| Formula | Symmetry | Case | Theory | Result |
|---|---|---|---|---|
| cubic Na3SbTe4 | No. 217 | - | PBEsol | density 4.727 g/cm³; mean distance to the nearest neighbour 2.943 Å; lattice constant a 7.898 Å; mean distance from the Te site to its first shell of neighbours 2.754 Å |
| ZrSi3C4 | Amm2 | - | LDA | hole mass (harmonic mean over directions) 1.284 m_e |
| orthorhombic Ta2Ru3IrCo2 | No. 25 | - | r2SCAN | lattice constant a 3.800 Å; lattice constant b 3.846 Å; lattice constant c 7.522 Å; density 14.73 g/cm³; mean distance to the nearest neighbour 2.639 Å |
| β-SrGeP2O8 | - | ε_biax = +2.4% in the (001) plane, all other strains zero | PBEsol | onset of strong absorption (10 per μm) 5.016 eV; reflectance at 589 nm 8.048 %; refractive index at 589 nm 1.792; extinction coefficient at 589 nm 0.000; refractive index at 193 nm 1.830; extinction coefficient at 193 nm 0.253 |